Simulation summary

Within DFT-PBEsol, a neutral oxygen vacancy defect (site 1 of 4) in tavorite NiLiSO4F (32-atom cell) is found to have a total spin moment ms of the cell of 0.000 μB and a maximum spin magnetic moment on a single atom of 1.602 μB.